First-principles data

crystal & symmetry & case & functional & remark & result & expt. \\
\hline
In2GeTe & I-42d & (110) surface, 6.8 Å film & PBEsol & - & calculated band-gap energy 0.32 eV & - \\
tetragonal Pd$_2$AgZn & #123 & - & r2SCAN+D3(BJ) & - & mean density of states in a window of roughly ±0.4 eV centred on E$_F$ 0.228 states/eV per atom & - \\
monoclinic Y$_2$C$_3$N$_6$ & #12 & aluminum substitutional on carbon (Al$_\text{C}$) (site 1 of 2), 1 out of 9 & r²SCAN & - & calculated electronic gap between occupied and empty levels 1.054 eV & - \\
trigonal Sc$_3$Zn$_2$Ga(11$\bar{2}$0) surface & #164 & 4.7 Å thin film & BEEF-vdW & - & mean density of states in a window of roughly ±0.2 eV centred on E$_F$ 1.415 states/eV per atom & - \\
rhombohedral TiNb$_3$CN$_3$ & #160 & - & PET-MAD-S 1.6 (machine-learned potential) & - & K$_0$ 252 GPa & - \\
orthorhombic Ti$_2$ZnAl$_3$ & #65 & - & PET-MAD-S 1.6 (machine-learned potential) & - & lowest zone-center optical phonon frequency (negative if imaginary) 160.4 cm-1 & - \\
monoclinic SnSe (tin monoselenide) & #11 & ultrathin sheet, N = 2 layers & r2SCAN+rVV10 & doubtful: the cells may differ in a second way, such as a distortion that only some of them made, so their differences needn't come from the stated change & energy of cleavage 0.43 J/m2 & - \\
tetragonal Ta$_4$CoP & #97 & neutral cobalt-on-phosphorus antisite (Co$_\text{P}$), 24-atom host supercell & r²SCAN & - & mean radial shift ⟨Δr⟩ of the defect's first neighbours (negative if inward) -0.014 Å; max. displacement of host atoms 0.019 Å & - \\
tetragonal Ti$_6$Fe$_2$CoIr$_3$ & #107 & - & r2SCAN+rVV10 & doubtful: it includes the strain energy of another functional's geometry & energy of mixing ΔE$_{mix}$ (reference states: Ti$_3$FeIr$_2$ and Ti$_3$FeCo$_2$, both in space group P4/mmm) -49.60 meV/atom & - \\
Zn2SiO4 & P-3m1 & - & HSE06 & - & calculated maximum bandgap in the neighbourhood of the Fermi energy 4.314 eV; calculated electronic gap between occupied and empty levels 4.314 eV & Zn2SiO4 (willemite, R-3): band gap 5.4 eV \\
tetragonal Ag$_2$TeI$_4$ & #87 & phosphorus substitutional on tellurium (P$_\text{Te}$), 1 out of 4 & PBEsol & - & total spin moment m$_s$ of the cell 0.998 μB; highest spin moment of any atom 0.343 μB & - \\
cubic RuRhAl$_2$ & #225 & - & AM05 & doubtful & mean density of states in a window of roughly ±0.4 eV centred on E$_F$ 0.421 states/eV per atom & - \\